In2AlGaNAs3 (Cm) / DFT (PBEsol) (remark: without LO-TO splitting) / highest-frequency Γ mode without LO–TO splitting 595 1/cm
ordered Ba0.5Sr0.5CuGa (P-3m1) / DFT (PBEsol) (remark: without LO-TO splitting) / highest-frequency Γ mode without LO–TO splitting 185 1/cm
intermetallic ZrRuCoGa (F-43m) / PET-OMat-S (machine-learned potential) (remark: without LO-TO splitting) / highest-frequency Γ mode without LO–TO splitting 216 1/cm
MgHg3S4 (P3m1) / vdW-DF-cx (remark: without LO-TO splitting) / highest-frequency Γ mode without LO–TO splitting 345 1/cm